Relaxed structures from a DFT study of interstitial N at the threading edge (a-type) dislocation in AlN (P63mc)

They can include metastable forms and reference structures, such as a clean host or a free molecule. Learned potentials proposed many of the starting structures, and made any amorphous part.

The defect in the dipole's cell (Al340N341, charge -2, net moment 1 μB), relaxed in r2SCAN:
681
Lattice="26.4386 0 -0.0002 1.6211 26.9622 -0.0001 0 0 9.9566" pbc="T T T"
Al 20.124 21.889 0.003
Al 24.228 21.888 0.016
Al 23.502 18.97 0.052
N 22.745 20.731 0.087
N 8.98 9.054 1.826
N 22.19 16.222 1.843
N 19.301 16.44 1.847
N 20.89 19.062 1.826
N 18.008 19.353 1.837
N 20.001 21.949 1.831
N 22.196 0.15 1.899
N 18.924 0.176 1.894
N 25.516 0.282 1.898
N 2.396 0.447 1.898
N 15.6 0.356 1.894
N 5.709 0.609 1.899
N 12.282 0.553 1.895
N 8.993 0.665 1.899
N 20.574 2.814 1.895
N 23.811 2.834 1.898
N 17.331 2.887 1.896
N 0.654 2.953 1.899
N 3.97 3.12 1.901
N 14.031 3.061 1.898
N 7.329 3.315 1.903
N 10.678 3.286 1.901
N 19.013 5.508 1.894
N 22.19 5.478 1.894
N 25.379 5.529 1.897
N 15.81 5.62 1.899
N 2.172 5.662 1.903
N 12.531 5.834 1.907
N 5.47 5.878 1.911
N 8.981 6.245 1.935
N 20.659 8.182 1.885
N 23.722 8.187 1.888
N 17.615 8.269 1.885
N 26.775 8.286 1.89
N 14.625 8.444 1.883
N 3.335 8.475 1.886
N 11.749 8.722 1.861
N 6.205 8.763 1.861
N 19.206 10.942 1.875
N 22.189 10.883 1.877
N 25.173 10.947 1.882
N 1.682 11.13 1.885
N 16.265 11.118 1.877
N 4.585 11.379 1.879
N 13.364 11.354 1.874
N 7.484 11.617 1.864
N 10.476 11.606 1.862
N 20.709 13.601 1.861
N 23.666 13.6 1.871
N 17.792 13.791 1.867
N 26.589 13.784 1.881
N 3.055 14.029 1.884
N 14.886 14.019 1.872
N 5.984 14.234 1.878
N 11.966 14.225 1.872
N 8.977 14.3 1.873
N 25.09 16.409 1.872
N 1.533 16.687 1.887
N 16.405 16.692 1.862
N 4.474 16.879 1.883
N 13.468 16.878 1.871
N 7.468 16.976 1.88
N 10.48 16.976 1.877
N 23.592 18.93 1.884
N 26.375 19.33 1.884
N 2.893 19.517 1.884
N 15.049 19.528 1.865
N 5.917 19.63 1.885
N 12.029 19.638 1.876
N 8.974 19.673 1.882
N 24.333 21.877 1.909
N 16.872 22.106 1.863
N 27.486 22.075 1.886
N 4.226 22.227 1.891
N 7.395 22.315 1.889
N 10.554 22.327 1.885
N 13.71 22.256 1.878
N 22.181 24.387 1.9
N 18.769 24.632 1.893
N 25.583 24.574 1.894
N 2.461 24.748 1.896
N 15.463 24.812 1.885
N 5.736 24.897 1.895
N 12.209 24.945 1.89
N 8.979 24.974 1.893
Al 22.866 20.617 2.252
Al 19.394 18.259 2.425
Al 18.449 21.124 2.416
Al 20.401 23.608 2.446
Al 17.079 23.88 2.447
Al 18.944 1.978 2.472
Al 22.19 1.952 2.475
Al 15.651 2.144 2.474
Al 25.473 2.068 2.479
Al 2.341 2.232 2.479
Al 5.676 2.408 2.478
Al 12.325 2.353 2.475
Al 8.999 2.476 2.477
Al 20.594 4.608 2.478
Al 23.791 4.629 2.48
Al 0.582 4.74 2.483
Al 17.391 4.682 2.478
Al 14.136 4.848 2.482
Al 3.858 4.903 2.485
Al 7.229 5.106 2.5
Al 10.795 5.07 2.506
Al 19.109 7.304 2.482
Al 22.191 7.274 2.482
Al 25.279 7.324 2.486
Al 1.907 7.45 2.489
Al 16.055 7.414 2.484
Al 4.901 7.639 2.491
Al 13.061 7.601 2.487
Al 7.715 7.939 2.499
Al 10.225 7.909 2.493
Al 20.681 9.976 2.48
Al 23.698 9.981 2.483
Al 17.686 10.067 2.479
Al 26.699 10.082 2.487
Al 14.738 10.246 2.479
Al 3.214 10.272 2.486
Al 6.112 10.534 2.482
Al 11.837 10.503 2.477
Al 8.977 10.752 2.478
Al 19.206 12.733 2.472
Al 22.186 12.669 2.476
Al 25.17 12.736 2.484
Al 1.667 12.927 2.486
Al 16.278 12.921 2.472
Al 13.369 13.148 2.475
Al 4.577 13.167 2.484
Al 7.495 13.368 2.484
Al 10.457 13.359 2.481
Al 20.696 15.38 2.461
Al 23.676 15.376 2.477
Al 17.795 15.594 2.462
Al 26.592 15.574 2.488
Al 3.052 15.825 2.486
Al 14.891 15.82 2.469
Al 5.991 16.009 2.485
Al 11.955 16.003 2.477
Al 8.974 16.072 2.482
Al 22.173 17.971 2.471
Al 25.059 18.178 2.523
Al 1.461 18.489 2.485
Al 16.493 18.496 2.455
Al 4.427 18.666 2.484
Al 13.518 18.667 2.469
Al 7.453 18.759 2.481
Al 10.495 18.759 2.476
Al 25.959 21.091 2.493
Al 2.671 21.295 2.475
Al 15.263 21.311 2.452
Al 5.829 21.414 2.476
Al 12.118 21.423 2.467
Al 8.977 21.458 2.473
Al 23.958 23.618 2.478
Al 27.282 23.844 2.471
Al 4.127 24.008 2.474
Al 13.81 24.042 2.462
Al 7.37 24.103 2.473
Al 10.587 24.116 2.47
Al 22.176 26.217 2.464
Al 18.849 26.399 2.468
Al 25.505 26.352 2.475
Al 2.389 26.527 2.476
Al 15.529 26.6 2.466
Al 5.7 26.686 2.475
Al 12.24 26.741 2.47
Al 8.98 26.77 2.473
N 22.878 20.71 4.2
N 7.684 7.846 4.349
N 10.257 7.824 4.348
N 8.975 10.721 4.335
N 20.681 15.34 4.339
N 17.767 15.553 4.349
N 22.151 17.94 4.325
N 19.314 18.181 4.303
N 16.459 18.469 4.347
N 18.355 21.118 4.345
N 18.938 2.005 4.385
N 22.193 1.981 4.386
N 25.477 2.1 4.387
N 15.648 2.169 4.386
N 2.345 2.264 4.389
N 5.68 2.437 4.393
N 12.316 2.383 4.39
N 8.998 2.501 4.392
N 20.595 4.623 4.383
N 23.793 4.646 4.384
N 17.392 4.697 4.384
N 0.58 4.76 4.386
N 3.854 4.926 4.391
N 14.137 4.868 4.389
N 7.24 5.136 4.398
N 10.77 5.108 4.396
N 19.113 7.3 4.374
N 22.192 7.273 4.376
N 25.276 7.323 4.377
N 1.893 7.443 4.376
N 16.067 7.403 4.372
N 4.869 7.614 4.37
N 13.09 7.576 4.367
N 17.678 10.047 4.367
N 20.679 9.961 4.368
N 23.701 9.968 4.371
N 26.704 10.067 4.374
N 14.729 10.222 4.368
N 3.218 10.252 4.374
N 6.115 10.505 4.361
N 11.831 10.472 4.36
N 22.186 12.646 4.361
N 19.192 12.704 4.358
N 25.18 12.716 4.369
N 1.679 12.908 4.375
N 16.257 12.89 4.362
N 4.59 13.143 4.371
N 13.35 13.121 4.364
N 7.5 13.346 4.359
N 10.445 13.336 4.357
N 23.677 15.351 4.355
N 26.593 15.562 4.376
N 3.062 15.803 4.375
N 14.868 15.792 4.359
N 5.999 15.993 4.37
N 11.94 15.984 4.362
N 8.972 16.057 4.366
N 25.012 18.188 4.392
N 1.453 18.467 4.376
N 4.428 18.654 4.377
N 13.502 18.653 4.362
N 7.453 18.752 4.374
N 10.489 18.751 4.369
N 25.96 21.096 4.395
N 2.674 21.301 4.387
N 15.242 21.314 4.366
N 5.831 21.421 4.382
N 12.111 21.428 4.373
N 8.976 21.464 4.378
N 20.426 23.631 4.378
N 23.933 23.69 4.384
N 17.063 23.913 4.369
N 27.286 23.878 4.387
N 4.133 24.032 4.386
N 7.373 24.122 4.383
N 10.585 24.133 4.38
N 13.803 24.063 4.376
N 22.17 26.259 4.386
N 18.85 26.418 4.386
N 25.509 26.392 4.387
N 2.396 26.564 4.387
N 15.519 26.633 4.382
N 5.706 26.716 4.388
N 8.982 26.794 4.386
N 12.234 26.767 4.384
Al 12.546 5.837 4.943
Al 5.452 5.886 4.944
Al 8.978 6.299 4.866
Al 8.978 8.995 4.948
Al 19.299 16.432 4.938
Al 16.404 16.677 4.949
Al 20.832 19.089 4.874
Al 23.457 19.091 4.95
Al 18.027 19.332 4.931
Al 20.096 21.791 4.898
Al 16.888 22.114 4.943
Al 22.183 24.4 4.945
Al 18.802 24.59 4.942
Al 18.924 0.184 4.956
Al 22.195 0.161 4.957
Al 25.508 0.3 4.965
Al 15.611 0.359 4.957
Al 2.391 0.47 4.966
Al 5.707 0.628 4.963
Al 12.286 0.57 4.958
Al 8.994 0.68 4.96
Al 20.574 2.823 4.962
Al 23.81 2.849 4.963
Al 17.333 2.899 4.96
Al 0.649 2.973 4.965
Al 3.965 3.143 4.963
Al 14.037 3.075 4.959
Al 7.328 3.336 4.956
Al 10.68 3.308 4.954
Al 19.018 5.513 4.963
Al 22.19 5.485 4.965
Al 25.373 5.539 4.965
Al 15.823 5.625 4.959
Al 2.158 5.673 4.962
Al 20.66 8.181 4.967
Al 23.721 8.188 4.969
Al 17.62 8.262 4.967
Al 26.769 8.284 4.972
Al 14.633 8.429 4.967
Al 3.325 8.464 4.972
Al 6.207 8.728 4.963
Al 11.746 8.688 4.96
Al 19.201 10.934 4.966
Al 22.188 10.879 4.969
Al 25.175 10.944 4.973
Al 1.685 11.121 4.974
Al 16.258 11.102 4.964
Al 13.354 11.333 4.965
Al 4.593 11.36 4.971
Al 7.492 11.591 4.968
Al 10.464 11.578 4.966
Al 20.703 13.597 4.962
Al 23.664 13.604 4.97
Al 17.783 13.776 4.957
Al 26.588 13.785 4.976
Al 3.062 14.015 4.974
Al 14.876 14.001 4.96
Al 5.992 14.218 4.972
Al 11.954 14.207 4.966
Al 8.976 14.287 4.969
Al 22.172 16.242 4.958
Al 25.057 16.433 4.987
Al 1.523 16.679 4.976
Al 4.471 16.867 4.976
Al 13.465 16.864 4.962
Al 7.466 16.968 4.972
Al 10.478 16.967 4.968
Al 26.321 19.33 4.988
Al 2.862 19.51 4.979
Al 15.059 19.519 4.954
Al 5.905 19.628 4.974
Al 12.033 19.634 4.964
Al 8.972 19.671 4.97
Al 24.161 21.841 4.965
Al 27.443 22.081 4.983
Al 4.209 22.235 4.972
Al 7.391 22.323 4.968
Al 10.557 22.334 4.964
Al 13.72 22.262 4.957
Al 25.554 24.575 4.973
Al 2.445 24.765 4.967
Al 15.476 24.824 4.952
Al 5.73 24.914 4.967
Al 8.979 24.987 4.964
Al 12.214 24.958 4.959
N 11.749 8.721 6.84
N 6.204 8.764 6.84
N 8.98 9.054 6.804
N 7.483 11.618 6.842
N 10.476 11.606 6.841
N 20.707 13.601 6.84
N 23.661 13.608 6.848
N 17.79 13.787 6.845
N 22.176 16.227 6.818
N 19.295 16.434 6.823
N 16.403 16.691 6.84
N 13.468 16.879 6.849
N 20.817 19.028 6.755
N 23.432 19.15 6.836
N 18.001 19.347 6.817
N 15.046 19.53 6.842
N 20.211 21.833 6.81
N 24.246 21.914 6.837
N 16.91 22.101 6.846
N 18.923 0.172 6.874
N 22.196 0.155 6.875
N 15.608 0.34 6.871
N 25.518 0.288 6.877
N 2.396 0.447 6.877
N 5.708 0.608 6.878
N 12.284 0.55 6.874
N 8.993 0.664 6.877
N 20.572 2.813 6.873
N 23.811 2.836 6.876
N 17.331 2.885 6.874
N 0.655 2.955 6.877
N 3.97 3.121 6.879
N 14.034 3.056 6.876
N 7.329 3.314 6.881
N 10.679 3.284 6.88
N 19.012 5.508 6.872
N 22.189 5.479 6.872
N 25.379 5.53 6.876
N 15.81 5.619 6.877
N 2.172 5.663 6.881
N 12.532 5.832 6.886
N 5.47 5.879 6.889
N 8.981 6.245 6.914
N 20.659 8.182 6.864
N 23.722 8.188 6.866
N 17.615 8.268 6.863
N 26.775 8.288 6.868
N 14.625 8.443 6.861
N 3.334 8.478 6.865
N 19.206 10.941 6.853
N 22.188 10.884 6.855
N 25.172 10.953 6.86
N 1.678 11.138 6.864
N 16.264 11.117 6.855
N 4.583 11.381 6.857
N 13.364 11.354 6.852
N 26.577 13.805 6.862
N 3.051 14.033 6.862
N 14.886 14.019 6.85
N 5.982 14.235 6.856
N 11.965 14.226 6.85
N 8.976 14.3 6.852
N 25.048 16.464 6.863
N 1.52 16.696 6.863
N 4.467 16.879 6.862
N 7.465 16.976 6.859
N 10.479 16.976 6.855
N 26.334 19.349 6.864
N 2.87 19.515 6.865
N 5.908 19.629 6.864
N 12.027 19.639 6.855
N 8.971 19.672 6.861
N 27.46 22.075 6.88
N 4.217 22.224 6.872
N 7.393 22.314 6.869
N 10.556 22.326 6.865
N 13.719 22.255 6.859
N 22.178 24.403 6.872
N 18.796 24.577 6.858
N 25.583 24.589 6.882
N 2.458 24.748 6.875
N 15.471 24.805 6.864
N 5.735 24.896 6.874
N 12.21 24.943 6.868
N 8.978 24.973 6.872
Al 21.694 20.589 7.31
Al 20.69 15.376 7.442
Al 17.788 15.586 7.439
Al 14.888 15.819 7.447
Al 22.174 17.974 7.41
Al 19.347 18.223 7.417
Al 24.929 18.29 7.44
Al 16.481 18.495 7.433
Al 13.516 18.668 7.448
Al 18.463 21.098 7.401
Al 25.849 21.114 7.423
Al 15.275 21.309 7.433
Al 12.121 21.423 7.446
Al 20.445 23.619 7.418
Al 23.94 23.609 7.432
Al 27.273 23.847 7.448
Al 17.085 23.877 7.433
Al 13.813 24.041 7.442
Al 10.588 24.115 7.449
Al 22.179 26.225 7.443
Al 18.858 26.375 7.44
Al 15.531 26.595 7.445
Al 12.24 26.74 7.449
Al 18.942 1.976 7.451
Al 22.19 1.955 7.452
Al 15.655 2.135 7.451
Al 25.474 2.071 7.457
Al 2.341 2.232 7.458
Al 12.327 2.35 7.453
Al 5.676 2.407 7.457
Al 8.999 2.475 7.455
Al 20.593 4.608 7.456
Al 23.791 4.63 7.458
Al 0.582 4.741 7.461
Al 17.39 4.68 7.456
Al 14.137 4.845 7.459
Al 3.858 4.904 7.464
Al 7.229 5.106 7.479
Al 10.797 5.068 7.485
Al 19.109 7.304 7.46
Al 22.191 7.274 7.461
Al 25.279 7.325 7.464
Al 16.055 7.413 7.462
Al 1.907 7.452 7.468
Al 4.9 7.641 7.469
Al 13.062 7.6 7.466
Al 7.714 7.94 7.477
Al 10.224 7.909 7.472
Al 20.681 9.976 7.458
Al 23.697 9.982 7.461
Al 17.685 10.066 7.457
Al 26.697 10.086 7.465
Al 14.737 10.246 7.457
Al 3.211 10.277 7.464
Al 6.111 10.536 7.46
Al 11.837 10.502 7.455
Al 8.976 10.752 7.457
Al 19.205 12.731 7.451
Al 22.185 12.67 7.454
Al 25.165 12.743 7.462
Al 1.658 12.939 7.463
Al 16.276 12.919 7.451
Al 13.368 13.148 7.453
Al 4.572 13.17 7.462
Al 7.493 13.369 7.462
Al 10.456 13.359 7.46
Al 23.664 15.384 7.457
Al 26.564 15.609 7.462
Al 3.04 15.831 7.463
Al 5.986 16.011 7.463
Al 11.954 16.004 7.455
Al 8.972 16.072 7.46
Al 1.418 18.496 7.463
Al 4.412 18.667 7.46
Al 7.448 18.759 7.458
Al 10.493 18.759 7.455
Al 2.649 21.294 7.452
Al 5.823 21.413 7.454
Al 8.976 21.458 7.452
Al 4.124 24.006 7.452
Al 7.369 24.102 7.452
Al 25.505 26.361 7.451
Al 2.388 26.528 7.453
Al 5.7 26.685 7.453
Al 8.98 26.769 7.452
N 21.468 20.736 9.212
N 4.869 7.614 9.347
N 13.09 7.576 9.345
N 7.684 7.846 9.327
N 10.257 7.824 9.326
N 17.679 10.048 9.345
N 20.679 9.962 9.346
N 23.701 9.968 9.349
N 14.73 10.223 9.346
N 6.115 10.505 9.339
N 11.831 10.472 9.338
N 8.975 10.722 9.314
N 22.187 12.646 9.339
N 19.193 12.707 9.336
N 25.181 12.715 9.346
N 16.259 12.892 9.34
N 4.59 13.144 9.349
N 13.351 13.122 9.342
N 7.501 13.346 9.337
N 10.446 13.336 9.335
N 20.685 15.345 9.319
N 23.681 15.347 9.334
N 17.772 15.558 9.326
N 26.6 15.561 9.347
N 14.871 15.793 9.337
N 6 15.993 9.348
N 11.942 15.985 9.341
N 8.973 16.058 9.344
N 22.182 17.937 9.276
N 19.347 18.196 9.294
N 25.018 18.191 9.321
N 16.473 18.47 9.324
N 13.509 18.654 9.341
N 10.492 18.752 9.347
N 18.425 21.112 9.308
N 15.263 21.313 9.341
N 20.424 23.697 9.338
N 17.074 23.912 9.349
N 18.939 2.007 9.363
N 22.194 1.985 9.364
N 25.477 2.102 9.365
N 15.647 2.172 9.362
N 2.345 2.264 9.367
N 5.68 2.437 9.371
N 12.317 2.382 9.368
N 8.998 2.5 9.37
N 20.595 4.624 9.361
N 23.793 4.648 9.362
N 17.392 4.698 9.362
N 0.581 4.761 9.365
N 3.854 4.926 9.369
N 14.137 4.869 9.366
N 7.24 5.136 9.376
N 10.77 5.108 9.374
N 19.113 7.301 9.352
N 22.192 7.274 9.354
N 25.276 7.324 9.355
N 1.893 7.443 9.354
N 16.067 7.404 9.351
N 26.705 10.067 9.352
N 3.219 10.252 9.352
N 1.681 12.907 9.351
N 3.063 15.804 9.353
N 1.451 18.469 9.355
N 4.428 18.655 9.354
N 7.453 18.752 9.352
N 25.916 21.101 9.36
N 2.665 21.299 9.363
N 5.829 21.421 9.36
N 12.118 21.428 9.351
N 8.977 21.464 9.356
N 23.927 23.679 9.368
N 27.282 23.88 9.366
N 4.131 24.032 9.364
N 7.373 24.121 9.361
N 10.587 24.132 9.358
N 13.806 24.062 9.354
N 22.178 26.27 9.366
N 18.845 26.428 9.355
N 25.507 26.399 9.366
N 2.395 26.564 9.366
N 15.521 26.631 9.359
N 5.706 26.715 9.366
N 8.982 26.794 9.364
N 12.235 26.766 9.362
Al 8.977 6.299 9.844
Al 18.922 0.187 9.933
Al 22.196 0.168 9.938
Al 25.51 0.302 9.943
Al 15.61 0.364 9.935
Al 2.391 0.47 9.944
Al 5.707 0.627 9.942
Al 12.287 0.569 9.936
Al 8.995 0.68 9.938
Al 20.574 2.824 9.94
Al 17.332 2.9 9.938
Al 23.811 2.851 9.942
Al 0.65 2.974 9.944
Al 3.966 3.142 9.942
Al 14.036 3.077 9.937
Al 7.328 3.336 9.934
Al 10.68 3.308 9.933
Al 19.018 5.514 9.941
Al 22.19 5.486 9.943
Al 25.374 5.54 9.943
Al 15.822 5.626 9.937
Al 2.158 5.673 9.94
Al 12.546 5.838 9.921
Al 5.452 5.886 9.922
Al 20.66 8.181 9.946
Al 23.721 8.188 9.948
Al 17.62 8.263 9.945
Al 26.77 8.284 9.95
Al 14.633 8.429 9.945
Al 6.207 8.728 9.941
Al 11.746 8.688 9.938
Al 8.979 8.995 9.926
Al 19.202 10.935 9.944
Al 22.188 10.88 9.948
Al 16.259 11.103 9.943
Al 13.355 11.333 9.943
Al 4.593 11.36 9.949
Al 7.492 11.591 9.946
Al 10.464 11.579 9.944
Al 20.704 13.599 9.941
Al 17.784 13.779 9.937
Al 14.876 14.002 9.939
Al 11.955 14.208 9.944
Al 8.976 14.287 9.947
Al 22.18 16.24 9.939
Al 19.303 16.436 9.927
Al 25.069 16.428 9.946
Al 16.407 16.678 9.93
Al 13.467 16.865 9.941
Al 7.467 16.968 9.95
Al 10.479 16.967 9.946
Al 18.042 19.336 9.916
Al 15.069 19.519 9.935
Al 12.037 19.634 9.943
Al 8.974 19.671 9.947
Al 16.923 22.105 9.923
Al 27.436 22.078 9.94
Al 4.206 22.234 9.947
Al 7.391 22.323 9.946
Al 10.56 22.333 9.941
Al 13.731 22.26 9.934
Al 22.174 24.415 9.932
Al 18.804 24.611 9.939
Al 25.559 24.587 9.939
Al 2.445 24.765 9.945
Al 15.48 24.821 9.933
Al 5.73 24.913 9.944
Al 8.98 24.987 9.942
Al 12.216 24.956 9.938
Al 3.325 8.463 9.95
Al 25.176 10.944 9.951
Al 1.686 11.121 9.951
Al 23.666 13.6 9.951
Al 26.591 13.784 9.95
Al 3.063 14.015 9.951
Al 5.993 14.218 9.95
Al 1.525 16.679 9.953
Al 4.473 16.867 9.953
Al 20.873 19.04 9.954
Al 26.319 19.326 9.954
Al 2.863 19.509 9.954
Al 5.905 19.628 9.951
